{"compound": "stannite HgCu2GeTe4(100)", "space_group": "I-42m", "system": "9.2 Å slab", "method": "HSEsol+SOC", "ionization energy [eV]": 5.12}